Computed values

Compound & Theory & Remark & Result \\
\hline
cubic Pd(100) on top of hexagonal AuSn(10$\bar{1}$1), fit 4 & r²SCAN+rVV10 & - & interface separation energy 3.30 J/m^2; d$_{min}$ (film–substrate) 2.52 Å; work function of Pd minus that of AuSn 0.754 eV \\
cubic CuI(110)/cubic LaAlO$_3$(110) interface & r²SCAN+rVV10 with HSE06 band edges & - & E$_v$(CuI) - E$_v$(LaAlO$_3$) 2.17 eV; E$_c$(CuI) - E$_c$(LaAlO$_3$) -0.139 eV \\
interface between VSi$_2$ and Ga$_2$AsSb(001) & r²SCAN & - & interfacial energy 1.84 J/m^2 \\
RhTi/Al$_2$O$_3$ & r²SCAN with HSE06 band edges & a learned potential made the glass; doubtful & p-type barrier height 4.46 eV \\
rhombohedral NaErS$_2$(0001) on top of trigonal Ag$_2$BaS$_2$(0001) & r²SCAN+rVV10 & - & interface separation energy 0.994 J/m^2; d$_{min}$ (film–substrate) 2.45 Å; interfacial dipole -3.38 eV \\
tetragonal SrWO$_4$(101) on top of orthorhombic SrCaSn(101) & r²SCAN+rVV10 & - & interface separation energy 1.19 J/m^2; d$_{min}$ (film–substrate) 2.48 Å; interfacial dipole -1.74 eV \\
rhombohedral Bi(01$\bar{1}$5) on top of tetragonal Pa(101) & r²SCAN+rVV10 & - & interface separation energy 1.58 J/m^2; d$_{min}$ (film–substrate) 3.15 Å; work function of Bi minus that of Pa 0.509 eV \\
rhombohedral Sr$_3$P$_2$O$_8$(0001) on top of tetragonal SmSF(001) & r²SCAN+rVV10 & - & interface separation energy 0.315 J/m^2; d$_{min}$ (film–substrate) 3.17 Å; interfacial dipole -0.735 eV \\